Computed values

According to HSE06, the (010) surface of Sc2In3AlN6 (scandium indium aluminum nitride) in C2/m (t_film = 9.6 Å) has an ionization potential (IP) of 4.42 eV.